Within ωB97M-V//ωB97X-D3(BJ), the gas-phase formation of Cu(SiCl3) and HCl from CuCl and SiHCl3 by silylation (remark: not checked against measurements) is found to have an enthalpy of reaction at 298 K of 52.6 kJ/mol, a ΔG of reaction at 100 °C and 1 bar of 54.4 kJ/mol, a ΔG of reaction at 200 °C and 1 bar of 55.1 kJ/mol, a ΔG of reaction at 300 °C and 1 bar of 55.8 kJ/mol and a ΔG of reaction at 400 °C and 1 bar of 56.5 kJ/mol.
The etch step (*Ge)(*Si)(*SiH)SiF + HF(g) + H2O(g) → (*Ge)(*Si)SiF2 + *SiH2 + H2O(g) (HF breaking the Si-Si dimer bond, with H2O as the proton's relay; Ge in place of one of the site's Si neighbours) on Si(100)-(2×1), with one H on each dimer atom (1.18 nm² cell) was studied in transition-state theory on rev-vdW-DF2//r2SCAN+rVV10 (remark: r2SCAN+rVV10 missed its lab check on barriers), where its log10 of the first-order rate constant in s⁻¹ for reaction of the adsorbed reactant at 25 °C equals -5.2, its log10 of the first-order rate constant in s⁻¹ for reaction of the adsorbed reactant at 250 °C equals 1.8 and its log10 of the first-order rate constant in s⁻¹ for reaction of the adsorbed reactant at 600 °C equals 5.4.
(diethylamino)trimethylsilane adsorbed on amorphous HfO2 with 6.7 OH per nm² (1.19 nm² cell) was studied in transition-state theory on optB88-vdW//r2SCAN+rVV10 (remark: not checked against measurements; one patch of a glass that a learned potential made), where its Arrhenius activation energy of molecular desorption at 250 °C equals 1.08 eV, its log10[k_des,mol (s⁻¹)] at 150 °C equals 6.2, its log10[k_des,mol (s⁻¹)] at 250 °C equals 8.7, its log10[k_des,mol (s⁻¹)] at 350 °C equals 10.3 and its log10[k_des,mol (s⁻¹)] at 450 °C equals 11.5.
Within dielectric-dependent range-separated hybrid r2SCAN, Mo_int inside the layer in free-standing Janus MoSSe monolayer (2H phase) is found to have a stable charge state at midgap Fermi level of 0.00 e, a highest accessible stable charge state q of 1 e and a q_min (stable charge states) of -1 e.
an added Al atom in a-Na2Si2O5 (averaged over the lowest-energy site in each cell) was studied in HSE06 on r2SCAN geometries (remark: not checked against measurements; a learned potential made the glass; charge or spin leaves the guest in some cells; an electronic state is unsure; a charge between them is left out, as it didn't stay on the guest), where its (1+/3+) charge transition level above the VBM equals 4.21 eV.
Within harmonic transition-state theory on RPBE//rev-vdW-DF2, the decomposition Rh(CH2CHCH2)* → Rh(CH2CHCH)* + H* over MnP-structured RhSi (011), Si termination, axes b < a < c (remark: the barrier may be too low, as DFT didn't follow the whole path) is found to have a log10 of the forward rate constant in s⁻¹ at 200 °C of -0.9, a log10 of the forward rate constant in s⁻¹ at 300 °C of 1.4, a log10 of the forward rate constant in s⁻¹ at 400 °C of 3.1 and a log10 of the reverse rate constant in s⁻¹ at 300 °C, per site at unit coverages of 8.8.
Tris(acetylacetonato)ruthenium adsorbed on a full inhibitor layer of acetic acid (bound by AcOH + OH* → C2H3O2* + H2O; 3.4 per nm²), less one molecule per cell, on OH-terminated amorphous SiO2 (4.1 OH nm⁻²) (1.45 nm² supercell) was studied in rev-vdW-DF2//r2SCAN+rVV10 (remark: not checked against measurements; crowded by its periodic images; one patch of a glass that a learned potential made; the slab has a lower form), where its molecular ΔE_ads (negative for binding) equals -1.03 eV.
A surface O atom (bonded to 2 H and Zr; accepting an H bond from O, donating an H bond to O; 0.7 Å above the adsorbate-free surface's top heavy atom) beside reacted H2O2 (split into HO2 (on Zr) and H (on O)) on hydroxylated (-111) surface of monoclinic ZrO2 with 4.5 bridging OH groups per nm² (surface coverage 0.75 nm⁻²) was studied in r2SCAN+rVV10 (remark: other products may be lower), where its smallest bonded O–H distance equals 0.96 Å, its largest bonded O–H distance equals 0.99 Å, its bond distance R(O–Zr) equals 2.44 Å, its hydrogen-bond distance to the H of the donor O–H group equals 2.24 Å and its r(H···O) as hydrogen-bond donor equals 1.73 Å.
the reaction RuOF4* + SiH3* → RuOF3* + SiH3F* on Ru(0001) was studied in harmonic transition-state theory on optB88-vdW//rev-vdW-DF2 (remark: the same calculation in rev-vdW-DF2 missed its lab check on barriers; only an estimate, as no saddle converged; a reactant or product has no intact minimum), where its log₁₀(k_1/s⁻¹), forward step, per site with θ = 1 for each adsorbed reactant, T = 200 °C equals 7.4, its log₁₀(k_1/s⁻¹), forward step, per site with θ = 1 for each adsorbed reactant, T = 300 °C equals 8.4 and its log₁₀(k_1/s⁻¹), forward step, per site with θ = 1 for each adsorbed reactant, T = 400 °C equals 9.1.
An O atom (bonded to 2 In, 1 Ga and 1 Zn; 2.71 Å from the defect) at an O vacancy (charge 0; the missing O was bonded to 2 Ga and 1 Zn; nearest metals Ga at 2.1 Å, Ga at 2.4 Å, Zn at 2.6 Å, In at 3.6 Å and In at 3.6 Å) in amorphous InGaZnO4 of low density (4.75 g/cm³) was studied in r2SCAN (remark: such values missed their lab check; a learned potential made the glass), where its ¹⁷O NMR quadrupolar coupling parameter C_Q equals -3.66 MHz and its quadrupolar asymmetry equals 0.78.
Within harmonic transition-state theory on rev-vdW-DF2, the reaction N2H4* → 2 NH2* on Rh(111) precovered with 3.0 CH2CHCH2 per nm² (1.01 nm² cell) (remark: this method missed its lab check on clean surfaces' barriers; any barrier to entering the layer is left out) is found to have a common logarithm of the reaction probability per surface collision from the gas phase at 300 °C, layer blocking not included of 0.0.
Within harmonic transition-state theory on r2SCAN+rVV10//rev-vdW-DF2, the loss of one H atom from adsorbed CH2CHCCH to the Ir(211) surface, leaving CHCHCCH* and H* (remark: the same calculation in rev-vdW-DF2 missed its lab check on barriers) is found to have a log10 of the forward rate constant in s⁻¹ at 200 °C of 7.5, a log10 of the forward rate constant in s⁻¹ at 300 °C of 8.5, a log10 of the forward rate constant in s⁻¹ at 400 °C of 9.2, a log10 of the reverse rate constant in s⁻¹ at 300 °C, per site at unit coverages of 4.8 and a reactive sticking coefficient at 300 °C (log10) of 0.0.
Within PBEsol (partly with r2SCAN force constants) + T-matrix and Boltzmann transport, Zn at an interstitial site (Zn_i) in α-GaN (charge state +2, free-carrier scattering neglected, defect concentration 1 × 10²⁰ cm⁻³, directionally averaged) (remark: the same calculation in r2SCAN missed its lab check on dopants that give free carriers; the defect's scattering is probably a little low) is found to have a lattice thermal conductivity at 300 K with defect scattering from force-constant changes only (defect mass neglected) of 104 W m⁻¹ K⁻¹.
Within ωB97X-D3(BJ), gaseous GaMeEt⁻ (singlet, anion of: ethyl(methyl)gallium) is found to have a Hirshfeld charge on Ga of -0.19 e, a q_Hirshfeld(CH₃) of -0.39 e and a charge on the ethyl moiety from Hirshfeld population analysis of -0.42 e.
Within r2SCAN+rVV10//rev-vdW-DF2, the reaction CH3N(CH3)CH2CHN(C)CH3* → CH3N(CH2)CH2CHN(C)CH3* + H* on Al/Co-terminated CoAl(110) (remark: the same calculation in rev-vdW-DF2 missed its lab check; the slab's lower magnetic state isn't used) is found to have an activation barrier relative to the adsorbed reactant of 0.53 eV.
Within PBEsol with a finer k-mesh on r2SCAN+rVV10 geometries, (001)-oriented polar orthorhombic ZrO2 (space group Pca2_1) between short-circuited (111)-oriented platinum electrodes (8 cation monolayers, single-domain state, abrupt contacts to face-centred cubic Pt strained onto the film, P defined relative to centrosymmetric cubic fluorite) (remark: the same calculation in HSE06 missed its lab check; the electrode is strained by up to 5.3%; an electrode reconstructed) is found to have an n-type SBH (polarization away from the interface) of 2.29 eV, an n-type SBH (polarization into the interface) of 2.37 eV, a depth of the valence-band maximum below the electrode Fermi level (P away from the interface) of 1.53 eV and a Schottky barrier for holes Φ_Bp (P toward the contact) of 1.44 eV.
SiHCl3 + CH3CH(CH3)OH → SiHCl2OCH(CH3)2 + HCl (gas-phase protonolysis) was studied in PW6B95-D3(BJ)//ωB97X-D3(BJ) (remark: the same calculation in ωB97M-V missed its lab check on activation energies), where its enthalpy of activation at 298 K (singlet pathway, from separated reactants) equals 39.1 kJ/mol.
Within HSE06, In incorporated on the Al sublattice (In_Al) in alpha-Al2O3 (charge +1, spin 1/2, about C1 symmetry, nucleus: Al with 6 O at 1.85 to 1.97 Å, 3.33 Å from the atom with the most spin) is found to have a site spin magnetisation (Voronoi-cell integration) of -0.002 electrons, an atomic s spin population ρ_s (PAW sphere) of -0.001 electrons and an atomic p spin population ρ_p (PAW sphere) of -0.001 electrons.
Within r2SCAN + defect scattering theory, C at an interstitial site (C_i) in Al2Lu in #227 (remark: not checked against measurements) is found to have a specific residual resistivity (dilute limit) of 22.9 μΩ cm per at.%.
D0a MoNi3 (at the r2SCAN equilibrium geometry, lattice constants ordered a < c < b) was studied in LAK + Boltzmann transport with a constant mean free path (remark: the same calculation in r2SCAN missed its lab check; so anisotropic that a polycrystal's value can lie far from the mean), where its 1/(e·abs(mean R_H)) at 295 K equals 10.4 ×10²² cm⁻³ and its Hall mobility μ_H at 295 K per nanometer of mean free path equals 0.577 cm²/(V s).
the reaction Al(CH3CH(CH2)CH3)3F* → Al(CH3CH(CH2)CH3)2F* + CH3CH(CH2)CH3* on Al-terminated γ-TiAl(110) was studied in harmonic transition-state theory on rev-vdW-DF2 (remark: this method missed its lab check on barriers), where its log10 of the forward rate constant in s⁻¹ at 200 °C equals 5.5, its log10 of the forward rate constant in s⁻¹ at 300 °C equals 6.9, its log10 of the forward rate constant in s⁻¹ at 400 °C equals 7.9 and its log10 of the reverse rate constant in s⁻¹ at 300 °C, per site at unit coverages equals 5.3.
Within r2SCAN+rVV10, wurtzite AlN with Ca on 16.7% of the cation sites and Hf on 16.7% of the cation sites ((0001) film at -2% biaxial strain, one quasi-random Al32Ca8Hf8N48 cell) is found to have an average Born effective charge of Al perpendicular to the c axis of 2.62 e, a mean Born dynamical charge of Al along [0001] or [001] (c axis) of 2.72 e, an average Born effective charge of Ca perpendicular to the c axis of 2.21 e, a mean Born dynamical charge of Ca along [0001] or [001] (c axis) of 2.23 e, an average Born effective charge of Hf perpendicular to the c axis of 3.53 e and a mean Born dynamical charge of Hf along [0001] or [001] (c axis) of 3.71 e.
An O atom (bonded to 1 In and 3 Zn; 3.65 Å from the defect) at interstitial H (charge -1; as a hydroxyl; nearest metals Zn at 2.3 Å, In at 2.6 Å, In at 2.8 Å, Zn at 2.9 Å and In at 2.9 Å) in amorphous In-Ga-Zn oxide (In:Ga:Zn = 5:1:6) was studied in HSE06 on r2SCAN geometries (remark: such values missed their lab check; a learned potential made the glass; it may ionize in a larger cell; metals trap two of the electrons, and in HSE06 such forms are almost never as stable as charge +1), where its ¹⁷O NMR quadrupolar coupling parameter C_Q equals -2.78 MHz.
Within harmonic transition-state theory on RPBE//rev-vdW-DF2, the reaction CH3C* → CH3* + C* on Si-terminated Mo5Si3(110) is found to have a log10 of the forward rate constant in s⁻¹ at 200 °C of -13.9, a log10 of the forward rate constant in s⁻¹ at 300 °C of -9.1, a log10 of the forward rate constant in s⁻¹ at 400 °C of -5.8 and a log10 of the reverse rate constant in s⁻¹ at 300 °C, per site at unit coverages of -0.6.
gallium-doped wurtzite Al0.67Sc0.33N (8.33% of cation sites) ((0001) film, in-plane biaxial strain +1%, a single quasi-random Al28Sc16Ga4N48 configuration, best (lowest) unconstrained path found for reversing P in 48 f.u.) was studied in r2SCAN+rVV10 (remark: not checked against measurements), where its ferroelectric switching barrier equals 59.9 meV per formula unit.
Within r2SCAN+rVV10, the reaction BH3(g) → BH2* + H* (dissociative adsorption) at the two atoms of one dimer (bare Si and bare Si) on clean Si0.25Ge0.75(001)-(2×1) surface of a layer commensurate with the silicon lattice (−3.0% in-plane strain) (2.36 nm² surface cell) (remark: this method missed its lab check on barriers; one random arrangement of the alloy) is found to have an E_a (relative to the adsorbed state) of 0.08 eV, a TS energy vs. separated reactants of -2.03 eV and an energy barrier of the reverse step of 0.04 eV.
Within harmonic transition-state theory on RPBE//rev-vdW-DF2, the dissociation of adsorbed cyclo[CH(SiH)CHCHCHCH] into adsorbed Cp and SiH on the Si-terminated TiSi(210) surface (lattice parameters b < c < a) is found to have a log10 of the forward rate constant in s⁻¹ at 200 °C of 6.2, a log10 of the forward rate constant in s⁻¹ at 300 °C of 7.5, a log10 of the forward rate constant in s⁻¹ at 400 °C of 8.4 and a log10 of the reverse rate constant in s⁻¹ at 300 °C, per site at unit coverages of 5.5.
Within RPBE//rev-vdW-DF2, the reaction AlH2(N(CH3)2)* → AlH(N(CH3)2)* + H* on Al-terminated RuAl(100) (remark: this method puts whole depositions too far uphill) is found to have a reaction energy with each species adsorbed separately of 0.44 eV.
Within PBEsol, indium-doped wurtzite Ga0.75Sc0.25N (2.08% of cation sites) (fully relaxed, single Ga35Sc12InN48 SQS) (remark: not checked against measurements) is found to have a lattice parameter a of 3.274 Å and a c-axis lattice constant of 5.211 Å.
an isolated F⁰–As⁰ atom pair (lowest-energy electronic solution found, vs. two non-interacting atoms) was studied in scalar-relativistic MP2 (remark: not checked against measurements), where its energy relative to the separated atoms at R = 0.5 Å equals 599.9 eV, its energy relative to the separated atoms at R = 0.6 Å equals 343.7 eV, its energy relative to the separated atoms at R = 0.7 Å equals 207.7 eV, its energy relative to the separated atoms at R = 0.8 Å equals 122.1 eV, its energy relative to the separated atoms at R = 0.9 Å equals 69.16 eV and its energy relative to the separated atoms at R = 1 Å equals 37.53 eV.
Within RPBE//rev-vdW-DF2, SiHI* → SiI* + H* on the Si-terminated tetragonal WSi2(112) surface (remark: not checked against measurements) is found to have a reaction energy with each species adsorbed separately of -0.27 eV.
the aqueous cleavage of the Si-N bond of Si(NH2)2F-NHSiH3 (a cluster model of silicon nitride) by HF (1 further explicit water, etchant at 1 mol/L, associative path) was studied in PBE0-D3(BJ)/SMD//B3LYP-D4 (remark: this method missed its lab check; probably overstates the barrier, as another protonated group would leave first; ωB97M-V's Si-N barriers are far below those from measured etch rates), where its activation free energy at 25 °C (largest rise from the reactants or any earlier minimum) equals 74.5 kJ/mol and its log10 of the per-bond transition state theory rate in s⁻¹ at 25 °C in 1 M etchant equals -0.3.